Calculated properties

W3NiB3 (Cmcm) was studied in r²SCAN, where its theoretical band gap with spin-orbit coupling equals 0.00 eV.